Calculated properties

Pb2SeTe (space group R-3m), (11-20) surface, 6.8 Å film
functional: DFT-LDA
vacuum work function: 4.66 eV

Si₄GeC₃ (space group P4̄3m), In_{Si}, 1 of 16 replaced
functional: rSCAN
remark: doubtful: it includes the strain energy of another functional's geometry
ΔE_sub: 1.77 eV

InAl2N3 (space group P3m1), (11-20) surface, 4.9 Å film
functional: HSE06@PBE
calculated VBM–CBM gap: 1.83 eV

TiSi2-type TiGe₂(001) slab, 11.0 Å slab
functional: GGA-PBEsol
density of states N(E) averaged over approximately E_F ± 0.2 eV: 0.760 states/eV per atom

wurtzite MgS (space group P63mc), (10-10) surface, 7.0 Å film
functional: WC
calculated lowest direct band-gap energy E_dir: 3.298 eV

HP3-SiS₂(110) slab, 7.6 Å slab
functional: GGA-PBE
electron affinity χ: 4.40 eV

NaSi₂N₃(110) slab (space group Cmc2₁), 9.5 Å slab
functional: HSE06@PBE
calculated lowest direct band-gap energy E_dir: 4.506 eV

MoAs (space group I41md), (110) surface, 4.7 Å film
functional: GGA-PBEsol
vacuum work function: 4.84 eV

Ni3RuSi8 (space group Pm-3m)
functional: r2SCAN meta-GGA
remark: doubtful
density of states N(E) averaged over approximately E_F ± 0.4 eV: 0.195 states/eV per atom

Sb₃GaSe₄Te₂, sheet
functional: PBEsol+D3(BJ)
remark: doubtful
electron affinity χ: 4.63 eV

Zn2SSe (space group R3m)
functional: HSE06 hybrid DFT
calculated VBM–CBM gap: 2.71 eV

bcc W(311) slab, 6.7 Å slab
functional: revPBE
density of states N(E) averaged over approximately E_F ± 0.2 eV: 0.908 states/eV per atom

Ga3NPAs (space group P3m1), S substituting for As, 1 in 4
functional: GGA-PBEsol
density of states N(E) averaged over approximately E_F ± 0.4 eV: 0.089 states/eV per atom

SnSiO4 (space group C2221)
functional: GGA-PBEsol
bulk modulus B: 10 GPa

ordered GaP₀.₄As₀.₄Sb₀.₂(112̄0) slab (space group R3m), 4.1 Å slab
functional: GGA-PBE
average nearest-neighbour interatomic distance: 2.388 Å
slab thickness d between the centres of the outermost atoms: 3.086 Å
closest atom–atom distance: 2.315 Å

Mo₂W₂TaC₅ (space group P3m1), Nb_{W} (site 1 of 2), 1 of 8 replaced
functional: PET-OMAD-S (machine-learned potential)
ΔE_sub: 0.00 eV

GaZnPS (space group R3m), neutral V_{Ga}, pure-element reservoirs, 28-atom supercell
functional: r2SCAN meta-GGA
formation energy E_f: 4.77 eV

CuPt-ordered InP₀.₅As₀.₅(112̄0) slab, 4.2 Å slab
functional: GGA-PBE
remark: doubtful: it includes the strain energy of another functional's geometry
surface energy: 0.42 J/m²

ordered BaSi₀.₇₅Ge₀.₂₅O₃ (space group P1)
functional: MACE-MPA-0 (machine-learned potential)
bulk modulus B: 52 GPa

Ga₃As₂Sb (space group C2)
functional: GGA-PBEsol
cell volume per atom: 24.5 Å3/atom

HfFe2 (space group Fd-3m), Zr substituting for Hf, 1 in 8
functional: GGA-PBEsol
ΔE_sub: 0.15 eV

ordered InAs₀.₇₅P₀.₂₅ (space group P4̄3m)
functional: WC
remark: doubtful: it includes the strain energy of another functional's geometry
ΔE_mix vs. F4̄3m InP and F4̄3m InAs: 4.541 meV atom⁻¹

ScRbO₂ (space group P6₃/mmc), Pb_{Sc}, -4.5% biaxial strain in the (0001) plane, 1/8 doping
functional: HSE06 hybrid DFT
calculated largest eigenvalue gap in the neighborhood of the Fermi level: 1.891 eV
calculated E_LUMO − E_HOMO: 0.000 eV

half-Heusler ScPtSb (space group F-43m), Ca substituting for Sc, 1 in 16
functional: GGA-PBE
remark: doubtful: it includes the strain energy of another functional's geometry
ΔE_sub: 0.62 eV